Computed values

- O-site H (H_O) in a low-density amorphous InGaZnO4 model (5.53 g/cm³), charge state 0, H–In bond lengths 1.97, 1.98 and 2.39 Å, nearest H–O distance 2.43 Å: DFT-r2SCAN (remark: a learned potential made the glass) H Bader charge -0.50 e
- the reaction SiBr2I2* → SiBr2I* + I* on Si-terminated hexagonal MoSi2(10-11): RPBE//rev-vdW-DF2 (remark: the surface itself rearranges; no saddle, as the path falls straight to the products) energy of the highest point on the proposed path relative to the gas-phase reactant 0.69 eV
- pyrrole adsorbed on bare Cu2O(111), coverage 0.81 per nm², intact: r²SCAN+rVV10 (remark: the surface is metastable, as it has a lower form) adsorption-induced deformation energy of the surface 0.46 eV, molecular deformation energy on adsorption 0.17 eV, ΔE_int of the deformed adsorbate and slab -2.33 eV, change in nonlocal dispersion energy on adsorption -0.36 eV
- gas-phase dissociative ionization e⁻ + SiMeF3 → SiF3 + CH3⁺ + 2 e⁻: CCSD(T)//ωB97X-D3(BJ) (remark: not checked against measurements) thermodynamic energy threshold E_thr at 0 K 14.18 eV